Simulation summary

* tetragonal Hf2CaSrN4 (P4mm): DFT (r2SCAN) computed smallest direct gap 2.066 eV
* tetragonal VTlCs2Se4 (I-42m), at 1 GPa: GW (G0W0@r²SCAN) computed smallest direct gap 3.142 eV
* rhombohedral Cu2MgS2 (R-3m): HSE12s computed smallest direct gap 2.197 eV
* trigonal ScAcTeO6 (P312), +1% uniaxial strain along [0001]: hybrid DFT (HSE06) computed smallest direct gap 4.883 eV, strain energy Es 0.549 meV per atom, uniaxial tensile stress (negative in compression) 1.209 GPa
* tetragonal CaRb2Cl2I2 (I4/mmm): DD-RSH-CAM computed smallest direct gap 6.822 eV
* trigonal Ir2SrP2 (P3_221): hybrid DFT (HSE06) computed smallest direct gap 0.679 eV
* monoclinic In2C3N6 (C2/m), -3% uniaxial strain along [100]: r²SCAN+D4 computed smallest direct gap 2.097 eV
* hexagonal SnCuY3Se7 (P6_3): DD-RSH-CAM computed smallest direct gap 2.315 eV
* Ca2Pb3O8 (C2/m), at 10 GPa: HISS computed smallest direct gap 3.637 eV
* SiC (Imm2), +0.8% biaxial strain in the (100) plane: evGW0@r²SCAN computed smallest direct gap 2.486 eV; vs measured: unstrained SiC (cubic, F-43m): smallest direct gap 6.0 eV (300 K)
* monoclinic PoTeSe4 (P2/m), +3.6% shear strain between [100] and [010]: B3PW91 computed smallest direct gap 0.972 eV
* InPCl6 (P312): HSE06+D3 computed smallest direct gap 3.782 eV
* orthorhombic Cd4Mg2S5Se (Pmm2): DFT (r2SCAN) computed smallest direct gap 1.101 eV
* B3N2P (I-4m2), at 6 GPa: DFT-LDA computed smallest direct gap 1.597 eV
* Ga2BiPO8 (Cmmm): hybrid DFT (HSE06) computed smallest direct gap 1.277 eV
* Li2HgBr4 (I-42m), at 1 GPa: M06 computed smallest direct gap 4.217 eV